DFT results

Crystal & Method & Remark & Sample-to-sample standard deviation of the long-range migration barrier out of the deepest site, charge state +1 [eV] \\
\hline
H_i defect in amorphous In-Ge oxide, cation ratio In:Ge = 5:1 & HSE06 (relaxed in HSE06) & a learned potential made the glass; the activation energy is too high, to judge by measurements on In-Ga-Zn oxides & 0.16 \\